formula & space group & functional & theoretical band gap [eV] \\
\hline
tetragonal AlNO$_4$ & I$\bar{4}$ & HSE06@PBE & 8.11 \\